Q: What does rev-vdW-DF2 give for the surface reaction SiF4_ads → SiF3_ads + F_ads on Mo(321) with 16.2 × 10¹⁴ cm⁻² of preadsorbed Si (slab cell with a surface area of 1.11 nm²)?
A: The Si-F distance in the transition state (breaking bond) is 1.76 Å, the magnitude of the transition state's imaginary frequency (rigid slab) is 167 cm-1, the net Bader charge on the adsorbate in the transition state is -0.49 e and the zero-point correction to the forward barrier is -0.04 eV.